Task: estimate the ωB97X-D3(BJ) result for the activated complex of the bimolecular gas-phase abstraction in which SnCl4 and SiCl3 react to form SnCl3 and SiCl4 (reaction path with 2S+1 = 2).
Answer: Sn-Cl distance (breaking bond) 2.40 Å, Sn-Cl Mayer bond order (breaking bond) 0.77, Si-Cl distance (forming bond) 2.59 Å and Si-Cl Mayer bond order (forming bond) 0.40

Q: What does ωB97X-D3(BJ) give for the gas-phase protolysis SnH3Cl + H2 → SnH4 + HCl?
A: The Sn-Cl distance (reacting bond in the first reactant) is 2.32 Å, the Sn-Cl Mayer bond order (reacting bond in the first reactant) is 0.94, the Hirshfeld charge on the Sn in the first reactant is 0.45 e, the H-H distance (reacting bond in the second reactant) is 0.76 Å and the H-H Mayer bond order (reacting bond in the second reactant) is 1.00.